When an O atom (bonded to 2 Ga and 1 Zn; 1.53 Å from the defect) at interstitial H (charge +1; as a hydroxyl; nearest metals Zn at 2.3 Å, Ga at 2.3 Å, Zn at 2.4 Å, Ga at 2.6 Å and Ga at 2.6 Å) in amorphous GaZnO_x (Ga/Zn = 1/1) is calculated with DFT (r2SCAN) (remark: not checked against measurements; a learned potential made the glass; without the cell's charged background, about 0.2 eV higher per unit of positive charge; with the core hole its sign may differ), the initial-state O 1s binding-energy shift (relative to its element's mean in the defect-free film) is -0.04 eV and the initial-state O 1s binding-energy shift (relative to the same atom without the defect) is 0.42 eV.

When tungsten incorporated on the hafnium sublattice complexed with aluminum incorporated on the hafnium sublattice in monoclinic hafnia (space group P2_1/c) (charge -2, spin 3/2, about C1 symmetry, nucleus: O with 3 Hf at 2.14 to 2.27 Å and 1 W at 2.20 Å, 2.2 Å from the atom with the most spin) is calculated with hybrid DFT (HSE06), the principal ¹⁷O hyperfine value (smallest in size) is 1.01 MHz, the principal ¹⁷O hyperfine value (middle in size) is -3.69 MHz, the principal ¹⁷O hyperfine value (largest in size) is -4.60 MHz and the core-polarization part of the isotropic ¹⁷O hyperfine coupling is 1.31 MHz.

When Ti(N(CH3)2)2Cl2 adsorbed on Al-terminated γ-TiAl(110) precovered with 17.5 Al per nm² (1.37 nm² cell) is calculated with rev-vdW-DF2, the net Bader charge on the adsorbate is -1.74 e, the work function change on adsorption is -0.60 eV and the highest harmonic wavenumber of the adsorbate is 3028 cm-1.

When an O atom (in C8H20HfO4; bonded to C and Hf, and to Si of the surface) of reacted Hf(OEt)4 (split into C6H15HfO3 (on O) and C2H5O (on Si)) on OH-terminated amorphous SiO2 (4.1 OH nm⁻²) (coverage 0.34 per nm²) is calculated with PBEsol ΔSCF on r2SCAN+rVV10 geometries (remark: not checked against measurements; one small patch, and a learned potential made the glass; the surface is metastable, as it has a lower form; other products may be lower), the core-level O 1s binding-energy shift (relative to O bonded to C and Hf in gaseous Hf(OEt)4, a mean over 4 such atoms) is 1.61 eV.

When the etch step *GaF + F2(g) → *GaF-F + F (on 1 As), where F is shared with Ga (F2 splitting its F-F bond; once the site has reacted with 1 F2) on bare GaAs(110) (1.35 nm² cell) is calculated with rev-vdW-DF2//r2SCAN+rVV10 (remark: not checked against measurements), the adsorption energy before reaction (negative if bound) is -0.13 eV and the reaction energy (from the separated reactants to the product) is -5.25 eV.

When one impact of a neutral 15 eV Ar atom on Mo(110), with half a layer of O in threefold hollows (2×1) (incident along the normal, on a line that passes 0.97 Å from Mo 0.1 Å below the top and 1.70 Å from Mo at the top, slab at 0 K, at the moment of the greatest force on the projectile) is calculated with r2SCAN+rVV10 on r2SCAN geometries (remark: not checked against measurements; one trajectory, not a mean), the potential energy (relative to the slab at rest and the projectile far away) is 9.72 eV.

When a metal-ferroelectric-metal stack of (111)-oriented Pca2_1 Hf0.5Zr0.5O2 and Pt(111) electrodes at zero bias (6 cation planes thick, ordered alloy, fcc Pt strained to fit the film, abrupt single-domain model, polarization counted from cubic fluorite, with 1 O removed for each outermost cation at its top interface) is calculated with PBEsol on r2SCAN+rVV10 geometries (remark: not checked against measurements; an electrode reconstructed; such voltages were far off in lab checks, mostly with the wrong sign), the built-in voltage (top electron barrier minus bottom, at zero displacement field) is -0.82 V.

We ran PBE0-D3(BJ)//ωB97X-D3(BJ) on the gas-phase dissociative ionization e⁻ + SnH3(NMe2) → SnH3 + NMe2⁺ (rearranged) + 2 e⁻ (remark: not checked against measurements) and found that its thermochemical threshold energy at 0 K is 8.28 eV.

When SiMe3(NHSiMe3) adsorbed on fluorinated bixbyite Y2O3(111), with 3.1 bridging F per nm² (coverage 0.52 per nm², intact) is calculated with r2SCAN+rVV10, the deformation energy of the surface is 0.12 eV, the deformation energy of the adsorbate is 0.34 eV, the interaction energy of the deformed adsorbate and surface is -1.63 eV and the nonlocal dispersion term of the adsorption energy is -0.63 eV.

When a Ga atom (bonded to 4 O; 3.71 Å from the defect) at interstitial H (charge -1; as H on metal; nearest metals In at 1.9 Å, In at 2.0 Å, Ga at 3.2 Å, Ga at 3.2 Å and In at 3.5 Å) in amorphous InGaO_x (In/Ga = 1/2) is calculated with LAK on r2SCAN geometries (remark: such values missed their lab check; a learned potential made the glass; usually not the lowest form at this charge; includes a lasting rearrangement of the glass), the quadrupole coupling C_Q of ⁷¹Ga is 22.5 MHz.

We ran HSE06 on r2SCAN geometries on an O atom (bonded to 3 Ga; 3.16 Å from the defect) at an O vacancy holding one H (charge -1; as H on metal; the missing O was bonded to 2 Ga and 2 Zn; nearest metals Zn at 1.6 Å, Ga at 1.8 Å, Ga at 2.1 Å, Zn at 2.2 Å and Ga at 3.2 Å) in amorphous Ga-Zn oxide (Ga:Zn = 5:1) (remark: such values missed their lab check; a learned potential made the glass; metals trap two of the electrons) and found that its quadrupole coupling C_Q of ¹⁷O is 5.17 MHz.

We ran hybrid DFT (HSE06) on a Si dangling bond (backed by two N and one O) with added Cl near the interface of Si2N2O on Si(001) (3.4 Å into the amorphous Si2N2O from interface 2) (remark: one site in one model; the site was built around H, so may be tight; a lower structure may be missing; not checked against measurements) and found that its passivation reaction energy (negative if exothermic) exchanging atoms with Cl2 molecules (Fermi level at mid-gap of Si) is 0.06 eV and its passivation reaction energy (negative if exothermic) from HCl, releasing 1/2 H2 (Fermi level at mid-gap of Si) is 1.04 eV.

When an O atom (bonded to 2 In and 2 Zn at 1.97 to 2.27 Å) in amorphous InZnO_x (In/Zn = 2/1) (defect-free, quenched sample 3) is calculated with HSE06 on r2SCAN geometries (remark: such values missed their lab check; a learned potential made the glass), the quadrupole coupling C_Q of ¹⁷O is 4.00 MHz.

When the reaction Al(N(CH3)2)Cl2* → Al(N(CH3)2)Cl* + Cl* on Al-terminated Ni2Al3(10-11) is calculated with r2SCAN+rVV10//rev-vdW-DF2 (remark: the same calculation in rev-vdW-DF2 missed its lab check), the activation barrier from the adsorbed reactant is 0.41 eV and the energy of the transition state relative to the gas-phase reactant is -2.62 eV.

When an O atom (bonded to 2 In and 1 Ga; 2.80 Å from the defect) at an O vacancy (charge +2; the missing O was bonded to 2 In and 2 Ga; nearest metals Ga at 1.7 Å, Ga at 2.2 Å, In at 2.5 Å, In at 2.9 Å and Ga at 3.1 Å) in amorphous InGaO_x (In/Ga = 1/5) is calculated with DFT (r2SCAN) (remark: such values missed their lab check; a learned potential made the glass; includes a lasting rearrangement of the glass), the quadrupole coupling C_Q of ¹⁷O is 4.54 MHz and the field-gradient asymmetry η is 0.88.

We ran HISS on F added to a threefold-coordinated C atom (bonded to three Si) near the interface of SiO2 with the polar surfaces of 4H-SiC (model 3) (0.9 Å into the 4H-SiC from interface 2, the C face, (000-1), of 4H-SiC against SiO2) (remark: one site in one model; the site was built around H, so may be tight; a lower structure may be missing; not checked against measurements) and found that its binding energy (positive if bound) relative to a free F atom (charge 0 before and after) is 3.42 eV, its binding energy (positive if bound) relative to a free F atom (Fermi level at the VBM of 4H-SiC) is 3.42 eV, its binding energy (positive if bound) relative to a free F atom (Fermi level at mid-gap of 4H-SiC) is 3.42 eV and its binding energy (positive if bound) relative to a free F atom (Fermi level at the CBM of 4H-SiC) is 2.11 eV.